DFT results

4H-silicon carbide (P6₃mc, hexagonal), Mo_Si defect, 4H polytype, quasi-cubic Si site, charge q = 0, spin moment 2 μ_B
functional: r²SCAN
on-site force constant of Mo (softest direction): 17.8 eV/Å²
on-site force constant of Mo (intermediate direction): 24.8 eV/Å²
on-site force constant of Mo (stiffest direction): 24.8 eV/Å²

diamond (carbon), Mo_C defect, charge state +1, 1 unpaired electron
functional: HSE06
remark: rough, as its electronic state depends on the k-points
on-site force constant of Mo (softest direction): 33.2 eV/Å²
on-site force constant of Mo (intermediate direction): 45.0 eV/Å²
on-site force constant of Mo (stiffest direction): 45.7 eV/Å²